DFT results

optB86b-vdW run on BaPbSO6 [F-43m], (110) surface, 5.9 Å film (remark: doubtful: the cells may differ in a second way, such as a distortion that only some of them made, so their differences needn't come from the stated change) finished: electronic density of states near the Fermi level (within about 0.2 eV) = 1.361 states/eV per atom
DFT (LDA) run on face-centered cubic elemental rhodium, (001) facet, film 11.5 angstroms in thickness finished: electronic density of states near the Fermi level (within about 0.2 eV) = 1.510 states/eV per atom
DFT-PBE run on cubic MoCoSi [F4̄3m], (110) facet, film 7.8 angstroms in thickness finished: electronic density of states near the Fermi level (within about 0.2 eV) = 0.355 states/eV per atom
LDA (VWN) run on tetragonal RuPd₄AlI₂ [I4/mmm] finished: electronic density of states near the Fermi level (within about 0.2 eV) = 0.857 states/eV per atom
DFT (LDA) run on cubic Al₂Ru [Fm3̄m], (110) facet, film 10.2 angstroms in thickness finished: electronic density of states near the Fermi level (within about 0.2 eV) = 0.450 states/eV per atom
DFT (LDA) run on trigonal ordered PtSe₁.₅Te₀.₅ [P3m1], free-standing 2D crystal, 3-layer finished: electronic density of states near the Fermi level (within about 0.2 eV) = 0.288 states/eV per atom
DFT (LDA) run on monoclinic TiGeSi [P2/c], (001) facet, film 9.1 angstroms in thickness finished: electronic density of states near the Fermi level (within about 0.2 eV) = 0.593 states/eV per atom
DFT-PBE run on orthorhombic RuPt₄ [Immm], (001) facet, film 6.9 angstroms in thickness finished: electronic density of states near the Fermi level (within about 0.2 eV) = 1.080 states/eV per atom
DFT-PBEsol run on orthorhombic TaWMo₂ [Cmm2], (010) facet, film 9.1 angstroms in thickness finished: electronic density of states near the Fermi level (within about 0.2 eV) = 0.778 states/eV per atom
RPBE run on LaAu [Pm-3m], (110) surface, 10.5 Å film finished: electronic density of states near the Fermi level (within about 0.2 eV) = 0.973 states/eV per atom
AM05 run on tetragonal BaPtSi₃ [I4mm] finished: electronic density of states near the Fermi level (within about 0.2 eV) = 0.326 states/eV per atom
DFT (LDA) run on trigonal TiSSe [P3m1], free-standing 2D crystal, 3-layer finished: electronic density of states near the Fermi level (within about 0.2 eV) = 0.254 states/eV per atom